Computed values

ScNi$_6$Ge$_4$(10$\bar{1}$1) surface (R$\bar{3}$m, no. 166); r2SCAN (remark: on (10−11), C next to Ni, O to Sc); dissociation barrier of adsorbed CO$_2$ (r2SCAN): 0.88 eV; r2SCAN transition-state energy for CO$_2$ dissociation: -0.49 eV
Fe$_3$Sn$_7$(100) surface (Im$\bar{3}$m, no. 229); r2SCAN (remark: on (100), C next to Fe, O to Sn); dissociation barrier of adsorbed CO$_2$ (r2SCAN): 0.69 eV; DFT-r2SCAN reaction barrier for CO$_2$ dissociation starting from the free molecule and clean surface: 0.594 eV; r2SCAN transition-state energy for CO$_2$ dissociation: 0.59 eV
CaNiN (P42/mmc), (001) surface; r2SCAN (remark: on (001), C next to Ca, N and Ni, O to Ca and Ni); dissociation barrier of adsorbed CO$_2$ (r2SCAN): 1.33 eV; r2SCAN transition-state energy for CO$_2$ dissociation: -0.36 eV